Computed values

[HSE06 (partly with r2SCAN force constants) + T-matrix] zinc blende AlP (No. 216), aluminum-site carbon, q = +1 (remark: not checked against measurements; the defect's scattering is probably a little low; a charged defect's resonance can depend on the cell's size): f_res,min from the phonon scattering phase shifts, sharp or broad resonance = 6.6 THz
[r2SCAN + T-matrix] hexagonal InN, nitrogen vacancies, q = +3 (remark: not checked against measurements; the defect's scattering is probably a little low; a charged defect's resonance can depend on the cell's size; a lower structure may have been missed; this charge state may not be the stable one): f_res,min from the phonon scattering phase shifts, sharp or broad resonance = 1.8 THz
[r2SCAN + T-matrix] zinc-blende InP (F-43m), Ba on In's site, charge -1 (remark: not checked against measurements; the defect's scattering is probably a little low; a charged defect's resonance can depend on the cell's size; rough, as an atom is too loosely held to be harmonic; its structure depends on the supercell's size): f_res,min from the phonon scattering phase shifts, sharp or broad resonance = 0.70 THz
[PBEsol (partly with r2SCAN force constants) + T-matrix] 3C-SiC (No. 216), silicon-site zinc, neutral charge state, spin magnetic moment 2 μB (remark: not checked against measurements; leaves out scattering by the defect's spin or reorientation; rough, as its spin state depends on the k-points): f_res,min from the phonon scattering phase shifts, sharp or broad resonance = 4.3 THz